| compound | symmetry | case | theory | minimum direct G0W0 band gap (HSE06 starting point) [eV] | difference between the lowest direct and fundamental band gaps (E_dir − Eg) from G₀W₀ on top of HSE06 [eV] | measured |
|---|---|---|---|---|---|---|
| bixbyite In2O3 | Ia-3 | start: HSE06 | G0W0 from HSE06 | 3.38 | 0.00 | band gap 2.8 eV (cubic) |